Crystal & Symmetry & Functional & Theoretical bandgap energy [eV] \\
\hline
Sr16Al24O49Se3 & F-43m & DFT (r2SCAN) & 3.5 \\